Calculated properties

## sillenite-type Bi$_{12}$O$_{20}$Ti, gap: HSE06, wavelength: 633, thickness: 500
r²SCAN with spin-orbit coupling, by independent particles and with the shift to HSE06's gap, at 633 nm results
refractive index at 633 nm including spin-orbit coupling (for photon energies below the direct gap): 2.485
Δn at 633 nm (with SOC, for hν < direct E$_g$): 0.000